DFT results

| compound | space group | method | valence spin splitting [meV] | conduction spin splitting [meV] |
|---|---|---|---|---|
| LiCaBi | P-62m, no. 189 | r2SCAN + spin-orbit coupling | 0.00 | 0.00 |